SnHfSr₂O₆ in I4/m
functional: WC
remark: doubtful: it includes the strain energy of another functional's geometry
E_f: -2.88 eV per atom

hcp La in P63/mmc, +2.4% uniaxial strain along [11-20]
functional: DFT-LDA
remark: doubtful
strain energy: 2.638 meV per atom